{"compound": "Tb3TlRb2S6", "space_group": "C2/m", "system": "pressurized to 1 GPa", "method": "GGA-PBEsol", "longest distance from Tl to its first shell of neighbours [Å]": 3.203, "change in volume [%]": -2.064}
{"compound": "In2KTlO2", "space_group": "Cm", "system": "pressurized to 6 GPa", "method": "r²SCAN", "longest distance from Tl to its first shell of neighbours [Å]": 3.633, "change in volume [%]": -14.90}
{"compound": "Tl5Br4I", "space_group": "C2/m", "system": "-1.5% biaxial strain in the (001) plane", "method": "r²SCAN", "longest distance from Tl to its first shell of neighbours [Å]": 3.485, "strain normal to the (001) plane [%]": 1.859}